Simulation summary

| compound | case | theory | remark | result |
|---|---|---|---|---|
| thermal ALD of IrAl on Al/Ir-terminated IrAl(110) from Ir(Me-amd)(CO)2, then Al(N(CH3)2)3, then H2 | doses: 10 Pa for 2 s then 100 Pa for 10 s then 100 Pa for 10 s, with 5 s purges, Me-amd: N,N'-dimethylacetamidinate | a mean-field microkinetic model on rev-vdW-DF2 (worse than guessing on published processes) | this model missed its lab check; growth from the precursor alone may be false; the precursor already loosens a ligand as it lands; the model has no sink for the precursor's carbon, so any that stays limits growth; no growth of IrAl, with solid C favoured; that may be false, as this functional puts deposition too far uphill; not yet steady | net Al atom uptake per ALD cycle at 100 °C 0.00 atoms/nm²; net Ir atom uptake per ALD cycle at 100 °C 0.13 atoms/nm² |
| OH-terminated amorphous SiO2 (4.1 OH nm⁻²) | band of the rock of CH3 bonded to N (the 3rd highest in wavenumber of 4 such; one mode per cell) at the reacting site before the step O-H* + O-SiMe2(NMe2)* → (O)2SiMe2* + HNMe2 (earlier: SiMe2(NMe2)2 binds at O-H and loses NMe2 as HNMe2), cell area 1.5 nm² | rev-vdW-DF2 | not checked against measurements; one small patch, and a learned potential made the glass | infrared intensity per cell for polarization perpendicular to the surface 0.5 km/mol |